DFT results

According to r²SCAN+rVV10, In₃ClF₂ (#198) has a computed bandgap of 1.9 eV.
At the r²SCAN level, a (100)-oriented Zr₃P surface (#86) shows a γ_surf of 2.0 J/m².
At the r²SCAN+rVV10 with HSE06 band edges level, I4/mcm Pt3Ge(101) on Pm-3m BaSnO3(100) (remark: this method failed a lab check: a barrier's change between two metals on one substrate) shows a barrier height Φ_Bn of 0.135 eV and a barrier height Φ_Bp of 2.45 eV.
At the r²SCAN+rVV10 with HSE06 band edges level, the tantalum ditelluride (20-1)/gallium(II) sulfide (0001) interface (remark: this method failed a lab check: a barrier's change between two metals on one substrate) shows a barrier height Φ_Bn of 1.04 eV and a barrier height Φ_Bp of 1.23 eV.
According to r²SCAN+rVV10, rubidium bromide (100) grown on barium telluride (100) has a separation work of 0.489 J/m², a d_min (film–substrate) of 3.43 Å and an interface dipole barrier of -0.799 eV.
At the r²SCAN+rVV10 with HSE06 band edges level, WSe2 on ZrS2 (remark: this method failed a lab check: barrier for holes) shows a valence band discontinuity ΔE_v (positive if higher in ZrS₂) of -1.69 eV.
At the r²SCAN+rVV10 level, beryllium oxide (10-10) grown on LaOS(110) shows a separation work of 0.545 J/m², a d_min (film–substrate) of 2.20 Å and an interface dipole barrier of 0.547 eV.
According to r²SCAN+rVV10, zirconium nitride (100) grown on cubic gallium nitride (100) (remark: this method failed a lab check: work of separation) has a separation work of 4.00 J/m².
According to r²SCAN+rVV10 with HSE06 band edges, the rubidium chloride (100)/Si₂CN₄(100) heterojunction has a valence band discontinuity ΔE_v (positive if higher in RbCl) of -0.257 eV and a conduction band discontinuity ΔE_c (positive if higher in RbCl) of 0.267 eV.
At the r²SCAN+rVV10 level, hexagonal copper aluminum oxide (11-20) grown on CaPdF₆(01-12) shows a separation work of 1.88 J/m², a d_min (film–substrate) of 1.76 Å and an interface dipole barrier of -2.40 eV.
According to r²SCAN+rVV10, Fm-3m LiCl(100) on P63mc AlN(10-10) has a separation work of 1.01 J/m², a d_min (film–substrate) of 1.93 Å and an interface dipole barrier of -0.816 eV.
According to r²SCAN+rVV10, potassium bromide (110) grown on SiGe(110) has a separation work of 0.369 J/m², a d_min (film–substrate) of 2.45 Å and an interface dipole barrier of -2.82 eV.
According to r²SCAN+rVV10, B₆P (#166) has an average volume per atom of 9 Å3/atom.
At the r²SCAN+rVV10 level, lanthanum monoselenide (100) grown on titanium diboride (0001), fit 2 shows a separation work of 3.09 J/m², a d_min (film–substrate) of 2.60 Å and a work function of LaSe minus that of TiB₂ of -4.01 eV.
According to r²SCAN+rVV10, magnesium sulfide (100) grown on tetragonal hafnium oxide (001), fit 2 has a separation work of 0.625 J/m², a d_min (film–substrate) of 2.12 Å and an interface dipole barrier of -0.00381 eV.
At the r²SCAN+rVV10 with HSE06 band edges level, the lithium chloride (100)/antimony trisulfide (100) heterojunction shows a valence band discontinuity ΔE_v (positive if higher in LiCl) of -2.03 eV and a conduction band discontinuity ΔE_c (positive if higher in LiCl) of 4.08 eV.